LuPdPb in F-43m, cubic, (100) face
functional: r2SCAN+rVV10
vacuum work function: 4.17 eV

SrNi2Ge2 in I4/mmm, (101) surface, no spin
functional: PBE
vacuum work function: 4.29 eV

Ba2PdAg in Fm-3m, (210) surface
functional: r2SCAN
vacuum work function: 2.09 eV

Ba₄Ge₄H in P2₁/m, monoclinic, (001) face
functional: r2SCAN+rVV10
vacuum work function: 1.93 eV

Ba₂Pt in Fm-3m, cubic, (331) face
functional: r2SCAN+rVV10
vacuum work function: 2.36 eV

Ta₂SiB₂ in Cmmm, orthorhombic, (010) face
functional: r2SCAN+rVV10
vacuum work function: 4.70 eV

Sc₃CO₂ in I4/mmm, tetragonal, (001) face
functional: r2SCAN
vacuum work function: 1.19 eV

AgSe in Fm-3m, (111) surface
functional: r2SCAN
vacuum work function: 5.57 eV

LaNi2B2 in I4/mmm, (103) surface, no spin
functional: r2SCAN
vacuum work function: 3.60 eV

B2 PdBe in Pm-3m, cubic, (100) face
functional: r2SCAN
vacuum work function: 4.40 eV

rock-salt HfN in Fm-3m, cubic, (100) face
functional: PBE
vacuum work function: 2.28 eV
experimental value: HfN (Fm-3m): work function = 3.7 eV

OsPS in P2₁/c, monoclinic, (001) face
functional: r2SCAN
vacuum work function: 4.97 eV

Nb5Ga4 in P63/mcm, (11-20) surface
functional: r2SCAN
vacuum work function: 4.16 eV

Pt₂Si in I4/mmm, tetragonal, (001) face
functional: r2SCAN+rVV10
vacuum work function: 5.11 eV
experimental value: Pt2Si (I4/mmm): work function = 5.6 eV

HfPS in P4/nmm, tetragonal, (001) face
functional: r2SCAN
vacuum work function: 4.42 eV

LaAc3 in Pm-3m, (110) surface
functional: PBE
vacuum work function: 2.90 eV